| Crystal | Space group | System | Theory | Remark | Result |
|---|---|---|---|---|---|
| hafnon (HfSiO₄) | - | zirconium substituting for silicon, growth conditions chosen to minimise the dopant's formation energy, chemical potentials of -1.96 eV (Zr) and -0.01 eV (Si) referenced to the elements | r²SCAN with HSE06 band edges | not converged with the cell's size; an unsure finite-size correction; not checked against measurements | defect formation energy at the valence band maximum (q = +4) 1.16 eV; defect formation energy at the valence band maximum (q = +3) 1.11 eV; defect formation energy at the valence band maximum (q = -4) 30.01 eV |
| rhombohedral YOF | R3̄m, #166 | rhodium substituting for yttrium, growth conditions chosen to minimise the dopant's formation energy, chemical potentials of 0 eV (Rh) and -7.6 eV (Y) referenced to the elements | r²SCAN with HSE06 band edges | an unsure finite-size correction; not checked against measurements | defect formation energy at the valence band maximum (q = -4) 21.05 eV |
| PbZrO3 | Pbam | Er on Pb's site, on the 4h site with 8 O neighbours at a mean 2.73 Å, in the growth that favours it most, with chemical potentials relative to the elements of -6 eV for Er and 0 eV for Pb | r²SCAN with HSE06 band edges | the guest's 4f shell is frozen; not checked against measurements | defect formation energy at the valence band maximum (q = +1) -1.49 eV; defect formation energy at the valence band maximum (q = 0) 2.31 eV; defect formation energy at the valence band maximum (q = -1) 5.55 eV; defect formation energy at mid-gap 0.44 eV |
| InAl₃As₄ | P4̄3m, #215 | phosphorus substituting for indium, chemically ordered alloy, growth conditions giving the lowest formation energy, Δμ(P) = -0.24 eV, Δμ(In) = -0.78 eV with respect to elemental P and In | r²SCAN with HSE06 band edges | not checked against measurements | defect formation energy at the valence band maximum (q = +2) 0.13 eV; defect formation energy at the valence band maximum (q = +1) 0.93 eV; defect formation energy at the valence band maximum (q = 0) 2.13 eV; defect formation energy at the valence band maximum (q = -1) 3.98 eV; defect formation energy at the valence band maximum (q = -2) 6.27 eV; defect formation energy at mid-gap 2.01 eV |
| α-quartz GeO₂ | P3₁21, #152 | nickel interstitial, growth conditions chosen to minimise the dopant's formation energy, Ni chemical potential -0.22 eV referenced to the element | r²SCAN with HSE06 band edges | a lower state may be missing; the defect may not keep this charge in a larger cell; an unsure finite-size correction; not checked against measurements | defect formation energy at the valence band maximum (q = +4) -4.05 eV |
| luzonite-type Ga₃AlAs₄ | - | gadolinium substituting for gallium, chemically ordered alloy, growth conditions giving the lowest formation energy, Δμ(Gd) = -3.61 eV, Δμ(Ga) = -0.9 eV with respect to elemental Gd and Ga | r²SCAN with HSE06 band edges | the defect may not keep this charge in a larger cell; the guest's 4f shell is frozen; not checked against measurements | defect formation energy at the valence band maximum (q = +1) 2.85 eV; defect formation energy at the valence band maximum (q = -1) 4.67 eV |
| Zn₄SeS₃ | P4̄3m, #215 | carbon substituting for sulfur, chemically ordered alloy, growth conditions giving the lowest formation energy, Δμ(C) = 0 eV, Δμ(S) = -1.97 eV with respect to elemental C and S | r²SCAN with HSE06 band edges | the defect may not keep this charge in a larger cell; an unsure finite-size correction; not checked against measurements | defect formation energy at the valence band maximum (q = +4) 3.56 eV |
| HfZrO₄ | P1̄, #2 | tungsten substituting for hafnium, chemically ordered alloy, growth conditions giving the lowest formation energy, Δμ(W) = 0 eV, Δμ(Hf) = -5.11 eV with respect to elemental W and Hf | r²SCAN with HSE06 band edges | not checked against measurements | defect formation energy at the valence band maximum (q = -4) 21.35 eV |
| MgZn₃Se₄ | P4̄3m, #215 | bismuth substituting for magnesium, chemically ordered alloy, growth conditions giving the lowest formation energy, Δμ(Bi) = 0 eV, Δμ(Mg) = -2.23 eV with respect to elemental Bi and Mg | r²SCAN with HSE06 band edges + a polaron self-interaction correction | not checked against measurements | defect formation energy at the valence band maximum (q = 0) 1.82 eV |
| Mg3CdTe4 | P-43m | P on Cd's site, an ordered alloy, in the growth that favours it most, with chemical potentials relative to the elements of -0.01 eV for P and -0.94 eV for Cd | r²SCAN+rVV10 with HSE06 band edges | the defect may not keep this charge in a larger cell; an unsure finite-size correction; not checked against measurements | defect formation energy at the valence band maximum (q = +3) 0.93 eV |
| wurtzite CdSe | P6₃mc, #186 | manganese interstitial, growth conditions chosen to minimise the dopant's formation energy, Mn chemical potential -0.54 eV referenced to the element | r²SCAN+rVV10 with HSE06 band edges | a lower state may be missing; not checked against measurements | defect formation energy at the valence band maximum (q = +2) -1.06 eV; defect formation energy at the valence band maximum (q = +1) 0.43 eV; defect formation energy at mid-gap 0.53 eV |
| rhombohedral Bi₂Se₃ | - | silicon interstitial, growth conditions chosen to minimise the dopant's formation energy, Si chemical potential -0.19 eV referenced to the element | r²SCAN+rVV10 with HSE06 band edges + a hydrogenic model with r²SCAN's band mass | a lower state may be missing; not checked against measurements | defect formation energy at the valence band maximum (q = +1) 0.61 eV; defect formation energy at the valence band maximum (q = 0) 1.42 eV |